Computed values

SrCaLa4C2Sn2 (I4/mmm) was studied in PBEsol, where its transverse speed of sound in a polycrystal equals 2.687 km/s and its elastic Debye temperature equals 294.7 K.

Within HSE06, CaCrMnP2 (I-4m2, no. 119) (remark: doubtful: it relaxed to a cell whose proportions differ from the given one's by over 8%) is found to have a transverse speed of sound in a polycrystal of 2.593 km/s and an elastic Debye temperature of 327.7 K.

Tl3In2P3S3 (Pmm2, no. 25) was studied in PET-OMat-S (machine-learned potential), where its transverse speed of sound in a polycrystal equals 1.597 km/s and its elastic Debye temperature equals 172.6 K.

Mn4Fe2Si3Ge3 (Imm2, no. 44) was studied in SevenNet-0 (machine-learned potential), where its transverse speed of sound in a polycrystal equals 2.679 km/s and its elastic Debye temperature equals 370.9 K.

B7As2Sb5 (R3m, no. 160) was studied in PBEsol, where its transverse speed of sound in a polycrystal equals 3.961 km/s and its elastic Debye temperature equals 509.0 K.

CdAt3 (C2, no. 5) was studied in r2SCAN, where its transverse speed of sound in a polycrystal equals 0.742 km/s and its elastic Debye temperature equals 67.16 K.

FeRu2Co3Ga6 (C2/m, no. 12) was studied in PBEsol, where its transverse speed of sound in a polycrystal equals 3.247 km/s and its elastic Debye temperature equals 468.7 K.

Within PET-MAD-S 1.6 (machine-learned potential), CsKSb2STe2Se (P1, no. 1) is found to have a transverse speed of sound in a polycrystal of 1.082 km/s and an elastic Debye temperature of 105.3 K.

Li2HF (C2/m, no. 12) was studied in PET-OMAD-S (machine-learned potential), where its transverse speed of sound in a polycrystal equals 5.438 km/s and its elastic Debye temperature equals 886.1 K.

Within PET-OMat-S (machine-learned potential), ScPdCu3Ni (R3m) is found to have a transverse speed of sound in a polycrystal of 2.635 km/s and an elastic Debye temperature of 368.8 K.

LiAgAl2TeSe3 (Cm, no. 8) was studied in PBEsol, where its transverse speed of sound in a polycrystal equals 1.944 km/s and its elastic Debye temperature equals 223.2 K.

In3AlAs2Sb2 (Fmm2, no. 42) was studied in r2SCAN, where its transverse speed of sound in a polycrystal equals 2.304 km/s and its elastic Debye temperature equals 245.3 K.

Within PBEsol, FeCo2AlC (P4/mmm) is found to have a transverse speed of sound in a polycrystal of 4.481 km/s and an elastic Debye temperature of 688.9 K.

Within PET-OMAD-S+D3(BJ) (machine-learned potential), Mg2Zn2CdS5 (Cm, no. 8) is found to have a transverse speed of sound in a polycrystal of 2.440 km/s and an elastic Debye temperature of 296.8 K.

Y2MnNi3Ge4 (C222, no. 21) was studied in PET-OMat-S (machine-learned potential), where its transverse speed of sound in a polycrystal equals 2.715 km/s and its elastic Debye temperature equals 355.6 K.

Within PBEsol, MgBi2F8 (C2/m, no. 12) is found to have a transverse speed of sound in a polycrystal of 2.100 km/s and an elastic Debye temperature of 288.8 K.

Within SevenNet-l3i5 (machine-learned potential), Fe4Al3GaGe4 (I4mm) is found to have a transverse speed of sound in a polycrystal of 2.314 km/s and an elastic Debye temperature of 318.9 K.

CdZnAl2In2O8 (Cm, no. 8) was studied in PBEsol, where its transverse speed of sound in a polycrystal equals 2.610 km/s and its elastic Debye temperature equals 387.0 K.

SrIrF6 (R-3, no. 148) was studied in PBEsol, where its transverse speed of sound in a polycrystal equals 1.289 km/s and its elastic Debye temperature equals 157.3 K.

Within PET-MAD-S 1.6+D3(BJ) (machine-learned potential), Mg2PbGeP2As2 (C2, no. 5) is found to have a transverse speed of sound in a polycrystal of 2.343 km/s and an elastic Debye temperature of 266.2 K.

La4Y2SnSiC2 (I4/mmm, no. 139) was studied in HISS, where its transverse speed of sound in a polycrystal equals 3.070 km/s and its elastic Debye temperature equals 340.4 K.

Within PET-MAD-S 1.6+D3(BJ) (machine-learned potential), Fr6H2Br3Cl (Cm) is found to have a transverse speed of sound in a polycrystal of 0.999 km/s and an elastic Debye temperature of 96.21 K.

Y4Sb3As (Pm-3m, no. 221) was studied in r2SCAN, where its transverse speed of sound in a polycrystal equals 2.745 km/s and its elastic Debye temperature equals 295.9 K.

Within PBEsol, TlInBr2Cl (P1, no. 1) is found to have a transverse speed of sound in a polycrystal of 0.925 km/s and an elastic Debye temperature of 96.28 K.

HfSnGe2O8 (Pmmm) was studied in PBEsol, where its transverse speed of sound in a polycrystal equals 3.891 km/s and its elastic Debye temperature equals 582.7 K.

Within PET-OMAD-S (machine-learned potential), BaSrCd4N4 (C2/m, no. 12) is found to have a transverse speed of sound in a polycrystal of 2.686 km/s and an elastic Debye temperature of 347.1 K.

Within LDA, Ca2MoSeO8 (I-4, no. 82) is found to have a transverse speed of sound in a polycrystal of 3.216 km/s and an elastic Debye temperature of 467.7 K.

Mn2GaBi3 (P-4m2, no. 115) was studied in PBEsol, where its transverse speed of sound in a polycrystal equals 1.617 km/s and its elastic Debye temperature equals 193.4 K.

Within HSEsol+SOC, YNbO4 (P2/c, no. 13) is found to have a transverse speed of sound in a polycrystal of 3.682 km/s and an elastic Debye temperature of 537.2 K.

Within HSE06+D3(BJ), SrMnAs (P4/nmm, no. 129) (remark: not the ground state; doubtful: it relaxed to a cell whose proportions differ from the given one's by over 8%) is found to have a transverse speed of sound in a polycrystal of 2.701 km/s and an elastic Debye temperature of 312.8 K.

Within PET-OMAD-S (machine-learned potential), Ag3In3Te5Se (Cm, no. 8) is found to have a transverse speed of sound in a polycrystal of 1.689 km/s and an elastic Debye temperature of 191.9 K.

Within PET-OMat-S (machine-learned potential), Fe6AlGaSi4 (I4/mmm, no. 139) is found to have a transverse speed of sound in a polycrystal of 4.128 km/s and an elastic Debye temperature of 616.1 K.